Computed values

Task: estimate the MS2 result for Ag2CuSn (#225).
Answer: theoretical energy band gap 0.00 eV

Task: estimate the HSE06@PBE result for HfZr2SnS8 (#82).
Answer: theoretical energy band gap 1.90 eV